DFT results

slab model of the monoclinic HfO2 (-101) surface (P21/c, free-standing, 3 cation layers), bare | PBEsol on r2SCAN+rVV10 geometries (remark: not checked against measurements; the film left that phase as it relaxed, and what it became depends on the search) | surface excess energy per unit area relative to the parent crystal, averaged over both sides 1.314 J/m^2 | energy difference E − Em (m: bulk monoclinic P21/c phase) 948.2 meV per cation | abs. face-to-face vacuum-level offset 0.00 eV
isolated slab with 6 metal-atom layers built from bulk ferroelectric Pca21 ZrO2 in the (001) orientation, polar axis c, with 1 × (O²⁻ added on the positive face and O²⁻ taken off on the negative face) per 27 Å² cell, faces named by its polarization as cut | PBEsol on r2SCAN+rVV10 geometries (remark: not checked against measurements; the film left that phase as it relaxed, and what it became depends on the search) | surface excess energy per unit area relative to the parent crystal, averaged over both sides 1.530 J/m^2 | energy difference E − Em (m: bulk monoclinic P21/c phase) 477.1 meV per cation | electron potential energy in vacuum outside the positive polar surface minus that outside the negative one -0.27 eV